Calculated properties

## Ta(NMe2)5 adsorbed on bare TiN(100), non-dissociative adsorption, θ = 0.86 nm⁻²
vdW-DF2 results
remark: the same calculation in r2SCAN+rVV10 missed its lab check
binding energy to the surface (negative if bound): -0.69 eV

## benzene adsorbed on β-Si3N4(0001) with 6.0 NH2 and 6.0 NH per nm², non-dissociative adsorption, θ = 0.67 nm⁻²
HSE06-D3//r2SCAN+rVV10 results
remark: not checked against measurements
binding energy to the surface (negative if bound): -0.42 eV

## pyridine adsorbed on Si(100)-(2×1), with one NH2 and one H on each dimer, and every NH2 on the same side of the row, non-dissociative adsorption, θ = 0.85 nm⁻²
HSE06-D3//r2SCAN+rVV10 results
remark: not checked against measurements
binding energy to the surface (negative if bound): -0.58 eV

## MoCl5 adsorbed on a-Si2N2O (1.7 NH2 nm⁻², 3.4 OH nm⁻², 3.4 NH nm⁻²), non-dissociative adsorption, θ = 0.85 nm⁻²
HSE06-D3//r2SCAN+rVV10 results
remark: not checked against measurements; one small patch, and a learned potential made the glass; the surface is metastable, as it has a lower form; a bond of the surface opens
binding energy to the surface (negative if bound): -1.68 eV